Calculated properties

HSE06 gives NaAsTeO₆ (space group P3̄1c) (temperature: 300) a component of the lattice thermal conductivity tensor along c at room temperature (DFT-HSE06, BTE) of 1.28 W m⁻¹ K⁻¹.
PBEsol gives the (10-10) surface of Sc5MgIn3 (space group P63/mcm) an E_surf of 1.26 J/m².
r²SCAN gives a (111) slab of HfRhSr₂O₆ (space group C2/m) a work function φ of 5.14 eV.
r2SCAN+rVV10 predicts that the (11-20) surface of Ga3PSe3 (space group R3m) has an E_surf of 0.83 J/m².